Simulation summary

Within r2SCAN meta-GGA, FeCo4Pt5 (Pmmm) is found to have a number of 3d electrons per iron atom in filled states of 6.5, a mean energy of the filled iron 3d states measured from the Fermi level of -3.54 eV, a number of 3d electrons per cobalt atom in filled states of 7.6, a mean energy of the filled cobalt 3d states measured from the Fermi level of -2.72 eV, a number of 5d electrons per platinum atom in filled states of 9.0 and a mean energy of the filled platinum 5d states measured from the Fermi level of -3.81 eV.
Within r2SCAN meta-GGA, YNiIrGe2 (I-4m2) is found to have a number of 4s electrons per germanium atom in filled states of 1.3, a mean energy of the filled germanium 4s states measured from the Fermi level of -9.89 eV, a number of 4p electrons per germanium atom in filled states of 3.0 and a mean energy of the filled germanium 4p states measured from the Fermi level of -4.16 eV.